DFT results

NaTaO3 in its perovskite form, (111) film at -2% biaxial strain, space group P21/c, pseudocubic axes a ≤ b ≤ c by r²SCAN+rVV10 (remark: not checked against measurements) => lattice parameter a 3.826 Å, lattice parameter b 3.842 Å, cell length c 3.842 Å, volume per formula unit 56.43 Å^3, average bond angle at the anions bridging octahedra 153.0 °, largest departure of a unit-cell angle from 90° 1.5 °
layered hexagonal (held flat) GaN with Ca on 12.5% of the cation sites and Ge on 12.5% of the cation sites, stress-free, one quasi-random Ga36Ca6Ge6N48 cell by DFT (LDA) (remark: not checked against measurements) => lattice parameter a 3.375 Å, c-axis length 4.581 Å
planar-constrained hexagonal h-Al0.75Sc0.25N doped with Hf on 6.25% of cation sites and charge-balanced by 2.08% cation vacancies, clamped to the wurtzite phase's (0001) plane at -1% biaxial strain, one quasi-random Al32Sc12Hf3N48 cell by DFT-PBEsol (remark: not checked against measurements) => lattice parameter a 3.249 Å, c-axis length 4.520 Å
magnesium- and hafnium-codoped wurtzite GaN, with 16.7% and 16.7% of cation sites occupied, respectively, (0001) film at 0% biaxial strain, one quasi-random Ga32Mg8Hf8N48 cell by DFT-PBEsol (remark: not checked against measurements) => lattice parameter a 3.282 Å, c-axis length 5.218 Å
layered hexagonal (held flat) GaN with P on 2.08% of the anion sites, stress-free, Ga48PN47 cell by DFT (LDA) (remark: not checked against measurements) => lattice parameter a 3.289 Å, c-axis length 4.734 Å
polar orthorhombic (Pca21) HfO2 with Y on 3.12% of the cation sites and P on 3.12% of the cation sites, stress-free, one quasi-random Hf30YPO64 cell by DFT-PBEsol (remark: not checked against measurements) => lattice parameter a 5.242 Å, lattice constant b 5.026 Å, c-axis length 5.063 Å
Al/Mo co-substituted Pca2₁ HfO2 (Al on 6.25% of cation sites, Mo on 3.12% of cation sites), stress-free, one quasi-random Hf29Al2MoO64 cell by r²SCAN+rVV10 (remark: not checked against measurements) => lattice parameter a 5.239 Å, lattice constant b 4.984 Å, c-axis length 5.024 Å
Na-alloyed KTaO3 perovskite with 4 Na on the K sublattice per 8 formula units, one quasi-random cell, stress-free, space group Pmmm, pseudocubic axes a ≤ b ≤ c by DFT-PBEsol (remark: not checked against measurements; functionals give different space groups) => lattice parameter a 3.962 Å, lattice parameter b 3.964 Å, cell length c 3.965 Å, volume per formula unit 62.28 Å^3, average bond angle at the anions bridging octahedra 174.7 °
HfO2 (polar orthorhombic Pca2₁) doped with Ag on 6.25% of the cation sublattice and charge-balanced by vacancies on 4.69% of O sites, stress-free, one quasi-random Hf30Ag2O61 cell by r²SCAN+rVV10 (remark: not checked against measurements) => lattice parameter a 5.221 Å, lattice constant b 5.023 Å, c-axis length 5.081 Å
Mg/Ge co-doped rocksalt GaN with 12.5% Mg and 12.5% Ge on the cation sites, stress-free, one quasi-random Ga36Mg6Ge6N48 cell by r²SCAN+rVV10 (remark: not checked against measurements) => lattice parameter a 4.216 Å
Ti3SiC2 (P63/mmc, no. 194) by DFT-r2SCAN => lattice parameter a 3.070 Å, unit cell dimension c 17.682 Å; vs experiment: a = 3.067, c = 17.671 Å (312 MAX phase)
rock salt Al0.75Sc0.25N with compensating vacancies on 2.08% of the cation sites and compensating vacancies on 2.08% of the N sites, stress-free, one quasi-random Al35Sc12N47 cell by DFT-r2SCAN => lattice parameter a 4.182 Å